Calculated properties

Crystal  Case  Method  Remark  (+/-) CTL below the CBM [eV]
F_O in a-InGaZnO4  site: O, original bonds: O–Ga 1.89 Å, O–Ga 1.89 Å, O–In 2.20 Å  r2SCAN meta-GGA  a learned potential made the glass; not checked against measurements; one site in one model  -0.85